When GaGeSbTe$_4$ (I$\bar{4}$m2) is calculated with r2SCAN (remark: doubtful: it includes the strain energy of another functional's geometry), the formation energy is -0.01 eV per atom.

When cotunnite-type CaH$_2$ (Pnma) is calculated with PET-OMat-S (machine-learned potential), the formation energy is -0.58 eV per atom. Experimentally, it has a formation enthalpy of -45.1 kcal/mol (orthorhombic, C29 type).

When NaAlNb$_2$O$_6$ (P4/mmm) is calculated with PBE, the formation energy is -2.19 eV per atom.

We ran LAK on Pd$_4$GeSi (Pmn2$_1$) (remark: doubtful: it includes the strain energy of another functional's geometry) and found that its formation energy is -0.46 eV per atom.